First-principles data

At the scalar-relativistic CCSD(T) level, an isolated pair of neutral Li and Ar atoms (lowest electronic state found, relative to the separate atoms) (remark: not checked against measurements) shows an interaction energy (1.2 Å apart) of 12.00 eV, an interaction energy (1.3 Å apart) of 8.028 eV, an interaction energy (1.4 Å apart) of 5.344 eV, an interaction energy (1.5 Å apart) of 3.551 eV, an interaction energy (1.6 Å apart) of 2.363 eV and an interaction energy (1.8 Å apart) of 1.075 eV.
According to scalar-relativistic r²SCAN, the Kr–Lu pair (neutral atoms, isolated) (ΔE = E_pair − ΣE_atom, lowest electronic state identified) (remark: not checked against measurements) has an interaction energy (1.4 Å apart) of 43.87 eV, an interaction energy (1.5 Å apart) of 30.39 eV, an interaction energy (1.6 Å apart) of 21.18 eV, an interaction energy (1.8 Å apart) of 10.38 eV, an interaction energy (2 Å apart) of 5.139 eV and an interaction energy (2.2 Å apart) of 2.603 eV.
At the scalar-relativistic ωB97M-V level, an isolated pair of neutral Al and Ru atoms (lowest electronic state found, relative to the separate atoms) (remark: not checked against measurements) shows an interaction energy (1.1 Å apart) of 59.17 eV, an interaction energy (1.2 Å apart) of 36.78 eV, an interaction energy (1.3 Å apart) of 22.68 eV, an interaction energy (1.4 Å apart) of 13.36 eV, an interaction energy (1.5 Å apart) of 7.243 eV and an interaction energy (1.6 Å apart) of 3.319 eV.
At the scalar-relativistic r²SCAN level, the Cu–Ir pair (neutral atoms, isolated) (ΔE = E_pair − ΣE_atom, lowest electronic state identified) (remark: not checked against measurements; lacks spin-orbit coupling, which matters here) shows an interaction energy (1 Å apart) of 155.5 eV, an interaction energy (1.1 Å apart) of 94.93 eV, an interaction energy (1.2 Å apart) of 58.06 eV, an interaction energy (1.3 Å apart) of 35.38 eV, an interaction energy (1.4 Å apart) of 21.31 eV and an interaction energy (1.5 Å apart) of 12.50 eV.
At the scalar-relativistic ωB97M-V level, the In–Bi pair (neutral atoms, isolated) (ΔE = E_pair − ΣE_atom, lowest electronic state identified) (remark: not checked against measurements) shows an interaction energy (0.9 Å apart) of 562.8 eV, an interaction energy (1 Å apart) of 358.4 eV and an interaction energy (1.1 Å apart) of 228.7 eV.
According to scalar-relativistic Hartree-Fock, the Zn–Y pair (neutral atoms, isolated) (ΔE = E_pair − ΣE_atom, lowest electronic state identified) (remark: not checked against measurements) has an interaction energy (2 Å apart) of 4.171 eV, an interaction energy (2.2 Å apart) of 2.268 eV, an interaction energy (2.4 Å apart) of 1.275 eV, an interaction energy (2.6 Å apart) of 0.816 eV and an interaction energy (2.8 Å apart) of 0.566 eV.
At the scalar-relativistic r²SCAN level, the Ge–Br pair (neutral atoms, isolated) (ΔE = E_pair − ΣE_atom, lowest electronic state identified) (remark: not checked against measurements) shows an interaction energy (0.25 Å apart) of 11325.4 eV, an interaction energy (0.3 Å apart) of 7341.4 eV, an interaction energy (0.35 Å apart) of 4884.1 eV, an interaction energy (0.4 Å apart) of 3410.8 eV, an interaction energy (0.45 Å apart) of 2440.2 eV and an interaction energy (0.5 Å apart) of 1777.0 eV.
At the scalar-relativistic PBE0 level, the Be–Pt pair (neutral atoms, isolated) (ΔE = E_pair − ΣE_atom, lowest electronic state identified) (remark: not checked against measurements; lacks spin-orbit coupling, which matters here) shows an interaction energy (0.7 Å apart) of 165.3 eV, an interaction energy (0.8 Å apart) of 99.26 eV, an interaction energy (0.9 Å apart) of 60.11 eV, an interaction energy (1 Å apart) of 35.61 eV, an interaction energy (1.1 Å apart) of 20.44 eV and an interaction energy (1.2 Å apart) of 11.02 eV.
At the scalar-relativistic MP2 level, an isolated pair of neutral Cl and Ar atoms (lowest electronic state found, relative to the separate atoms) (remark: not checked against measurements) shows an interaction energy (0.15 Å apart) of 10764.4 eV, an interaction energy (0.2 Å apart) of 6182.5 eV, an interaction energy (0.3 Å apart) of 2723.9 eV, an interaction energy (0.35 Å apart) of 1896.4 eV, an interaction energy (0.4 Å apart) of 1345.2 eV and an interaction energy (0.45 Å apart) of 984.2 eV.
According to scalar-relativistic r²SCAN, an isolated pair of neutral S and Cr atoms (lowest electronic state found, relative to the separate atoms) (remark: not checked against measurements) has an interaction energy (1.1 Å apart) of 40.73 eV, an interaction energy (1.2 Å apart) of 25.74 eV, an interaction energy (1.3 Å apart) of 15.45 eV, an interaction energy (1.4 Å apart) of 8.604 eV, an interaction energy (1.5 Å apart) of 3.896 eV and an interaction energy (1.6 Å apart) of 0.781 eV.
At the scalar-relativistic MP2 level, the P–Hf pair (neutral atoms, isolated) (ΔE = E_pair − ΣE_atom, lowest electronic state identified) (remark: not checked against measurements; lacks spin-orbit coupling, which matters here; less sure, as one determinant describes the pair poorly) shows an interaction energy (1.2 Å apart) of 47.95 eV and an interaction energy (1.3 Å apart) of 30.87 eV.
According to scalar-relativistic ωB97M-V, an isolated pair of neutral As and W atoms (lowest electronic state found, relative to the separate atoms) (remark: not checked against measurements) has an interaction energy (0.8 Å apart) of 488.1 eV and an interaction energy (0.9 Å apart) of 298.4 eV.
According to scalar-relativistic r²SCAN, the V–Ir pair (neutral atoms, isolated) (ΔE = E_pair − ΣE_atom, lowest electronic state identified) (remark: not checked against measurements; r2SCAN's free V atom has a configuration that isn't the lowest in CCSD(T); lacks spin-orbit coupling, which matters here) has an interaction energy (1.6 Å apart) of -0.063 eV and an interaction energy (1.8 Å apart) of -3.596 eV.
At the scalar-relativistic r²SCAN level, the Cu–Y pair (neutral atoms, isolated) (ΔE = E_pair − ΣE_atom, lowest electronic state identified) (remark: not checked against measurements) shows an interaction energy (0.6 Å apart) of 1011.0 eV, an interaction energy (0.7 Å apart) of 550.9 eV, an interaction energy (0.8 Å apart) of 311.0 eV, an interaction energy (0.9 Å apart) of 184.2 eV, an interaction energy (1 Å apart) of 113.1 eV and an interaction energy (1.1 Å apart) of 70.62 eV.
According to scalar-relativistic r²SCAN, the Si–Ta pair (neutral atoms, isolated) (ΔE = E_pair − ΣE_atom, lowest electronic state identified) (remark: not checked against measurements; lacks spin-orbit coupling, which matters here) has an interaction energy (0.9 Å apart) of 184.3 eV, an interaction energy (1 Å apart) of 117.0 eV, an interaction energy (1.1 Å apart) of 73.71 eV, an interaction energy (1.2 Å apart) of 46.57 eV, an interaction energy (1.3 Å apart) of 29.55 eV and an interaction energy (1.4 Å apart) of 18.68 eV.
According to scalar-relativistic ωB97M-V, the Ni–Ba pair (neutral atoms, isolated) (ΔE = E_pair − ΣE_atom, lowest electronic state identified) (remark: not checked against measurements) has an interaction energy (0.7 Å apart) of 710.1 eV, an interaction energy (0.8 Å apart) of 420.9 eV, an interaction energy (0.9 Å apart) of 249.1 eV, an interaction energy (1 Å apart) of 148.9 eV, an interaction energy (1.1 Å apart) of 90.53 eV and an interaction energy (1.2 Å apart) of 55.73 eV.
At the scalar-relativistic ωB97M-V level, the Hf–Os pair (neutral atoms, isolated) (ΔE = E_pair − ΣE_atom, lowest electronic state identified) (remark: not checked against measurements) shows an interaction energy (1 Å apart) of 264.2 eV.
At the scalar-relativistic r²SCAN level, the O–Ag pair (neutral atoms, isolated) (ΔE = E_pair − ΣE_atom, lowest electronic state identified) (remark: not checked against measurements) shows an interaction energy (0.2 Å apart) of 7130.4 eV, an interaction energy (0.25 Å apart) of 4423.6 eV, an interaction energy (0.3 Å apart) of 2883.1 eV, an interaction energy (0.35 Å apart) of 1973.3 eV, an interaction energy (0.4 Å apart) of 1409.1 eV and an interaction energy (0.45 Å apart) of 1032.4 eV.
According to scalar-relativistic CCSD(T), an isolated pair of neutral Ar and Tl atoms (lowest electronic state found, relative to the separate atoms) (remark: not checked against measurements; lacks spin-orbit coupling, which matters here) has an interaction energy (2.8 Å apart) of 0.264 eV, an interaction energy (3 Å apart) of 0.101 eV and an interaction energy (3.25 Å apart) of 0.011 eV.
At the scalar-relativistic ωB97M-V level, the B–Ne pair (neutral atoms, isolated) (ΔE = E_pair − ΣE_atom, lowest electronic state identified) (remark: not checked against measurements) shows an interaction energy (0.25 Å apart) of 794.2 eV, an interaction energy (0.3 Å apart) of 556.7 eV, an interaction energy (0.35 Å apart) of 409.9 eV, an interaction energy (0.4 Å apart) of 301.0 eV, an interaction energy (0.45 Å apart) of 220.6 eV and an interaction energy (0.5 Å apart) of 161.5 eV.
At the scalar-relativistic CCSD(T) level, the S–Hf pair (neutral atoms, isolated) (ΔE = E_pair − ΣE_atom, lowest electronic state identified) (remark: not checked against measurements) shows an interaction energy (0.45 Å apart) of 2227.0 eV, an interaction energy (0.5 Å apart) of 1595.9 eV, an interaction energy (0.6 Å apart) of 865.6 eV, an interaction energy (0.7 Å apart) of 508.4 eV and an interaction energy (0.8 Å apart) of 314.4 eV.
At the scalar-relativistic CCSD(T) level, the Sr–Ta pair (neutral atoms, isolated) (ΔE = E_pair − ΣE_atom, lowest electronic state identified) (remark: not checked against measurements) shows an interaction energy (0.6 Å apart) of 1693.6 eV, an interaction energy (0.7 Å apart) of 958.7 eV, an interaction energy (0.8 Å apart) of 576.9 eV, an interaction energy (0.9 Å apart) of 358.3 eV and an interaction energy (1 Å apart) of 226.7 eV.
At the scalar-relativistic Hartree-Fock level, the Br–Ag pair (neutral atoms, isolated) (ΔE = E_pair − ΣE_atom, lowest electronic state identified) (remark: not checked against measurements) shows an interaction energy (2.2 Å apart) of -1.484 eV.
According to scalar-relativistic LDA, the B–Cr pair (neutral atoms, isolated) (ΔE = E_pair − ΣE_atom, lowest electronic state identified) (remark: not checked against measurements) has an interaction energy (0.8 Å apart) of 49.72 eV, an interaction energy (0.9 Å apart) of 27.39 eV, an interaction energy (1 Å apart) of 15.03 eV, an interaction energy (1.1 Å apart) of 8.064 eV, an interaction energy (1.2 Å apart) of 3.862 eV and an interaction energy (1.3 Å apart) of 1.182 eV.